| crystal | symmetry | case | functional | remark | average transverse strain [%] |
|---|---|---|---|---|---|
| URuGa | P-62m, #189 | +0.75% [0001] uniaxial strain | PBEsol | - | -0.359 |
| Ba2TlPCl2 | P-6m2 | -2.25% uniaxial strain along [1-100] | r²SCAN | - | 0.734 |
| YSc2S3 | P-3m1, #164 | -1% [11-20] uniaxial strain | r²SCAN | - | 0.332 |
| Hf6RhPb2 | P-62m, #189 | +2% [0001] uniaxial strain | r²SCAN | - | -0.687 |
| La5As4Bi | I4/mmm | -2% uniaxial strain along [110] | r²SCAN | - | 0.268 |
| Ti4VGe3 | I4/mcm, #140 | +1.2% [110] uniaxial strain | r²SCAN | - | -0.241 |
| NbSn | I4/mmm, #139 | -0.8% [001] uniaxial strain | r²SCAN | - | 0.182 |
| Ta2W4Mo | R-3m, #166 | +2.4% [0001] uniaxial strain | r²SCAN | - | -0.772 |
| Sc3CoIn | P6_3/mmc, #194 | -0.8% [1-100] uniaxial strain | r²SCAN | - | 0.238 |
| HfIr5Al4 | P4/mmm, #123 | +2.25% [001] uniaxial strain | r²SCAN | - | -0.664 |
| Y5N | R-3m, #166 | -2.25% [1-100] uniaxial strain | r²SCAN | - | 0.556 |
| D019 MoCo3 | - | -3% [1-100] uniaxial strain | PBEsol | - | 0.855 |
| gaspéite (nickel carbonate) | - | +1% [1-100] uniaxial strain | r²SCAN | not the ground state | -0.310 |
| ilmenite-type zinc metatitanate | R-3, #148 | -1% [0001] uniaxial strain | HSE06 | - | 0.212 |
| Hg3Zn5S6Te2 | P3m1, #156 | +1% [0001] uniaxial strain | r²SCAN | - | -0.293 |
| AlB2-type chromium diboride | P6/mmm, #191 | +0.5% [0001] uniaxial strain | PBEsol | - | -0.093 |